Calculated properties

CdPb$_{2}$SeTe$_{2}$ (#119) by r2SCAN (remark: without LO-TO splitting) -> maximum zone-center phonon frequency (no LO-TO splitting) 143 cm^-1
OsIn$_{3}$ (#136) by r2SCAN (remark: without LO-TO splitting) -> maximum zone-center phonon frequency (no LO-TO splitting) 232 cm^-1
SnSc$_{2}$Se$_{4}$ (#166) by r2SCAN+rVV10 (remark: without LO-TO splitting) -> maximum zone-center phonon frequency (no LO-TO splitting) 280 cm^-1
SnCd$_{5}$S$_{2}$Te$_{4}$ (#8), in the SnGe$_{5}$S$_{2}$Te$_{4}$ lattice by PET-OMAD-S (machine-learned potential) (remark: without LO-TO splitting) -> maximum zone-center phonon frequency (no LO-TO splitting) 187 cm^-1
InGaAl2P4 (P-4m2) by PBEsol (remark: without LO-TO splitting) -> maximum zone-center phonon frequency (no LO-TO splitting) 452 cm^-1
Mg$_{2}$YPd$_{2}$ (#139) by r2SCAN (remark: without LO-TO splitting) -> maximum zone-center phonon frequency (no LO-TO splitting) 341 cm^-1
CuAgGa$_{2}$Br$_{8}$ (#5), under an applied pressure of 4.5 GPa by r2SCAN (remark: without LO-TO splitting) -> maximum zone-center phonon frequency (no LO-TO splitting) 288 cm^-1
Hf$_{2}$TaNi (#123) by PBEsol (remark: without LO-TO splitting) -> maximum zone-center phonon frequency (no LO-TO splitting) 179 cm^-1